Simulation summary

Q: What does PBE+D3(BJ) give for NbPtSe4 (space group P2/m)?
A: The D(E) averaged from about 0.2 eV below to about 0.2 eV above E_F is 0.611 states/eV per atom.

Task: estimate the DFT (r2SCAN) result for TaNbCN (space group Pmm2).
Answer: D(E) averaged from about 0.2 eV below to about 0.2 eV above E_F 0.524 states/eV per atom and mean Fermi velocity ⟨v_F⟩ 3.834 10⁵ m/s

Task: estimate the DFT (r2SCAN) result for NbMo2CN2 (space group P3m1) (+4.5% [0001]/[11-20] shear strain).
Answer: D(E) averaged from about 0.2 eV below to about 0.2 eV above E_F 0.311 states/eV per atom

Task: estimate the GFN1-xTB (tight binding) result for a nanosheet of NbSSe.
Answer: D(E) averaged from about 0.2 eV below to about 0.2 eV above E_F 1.534 states/eV per atom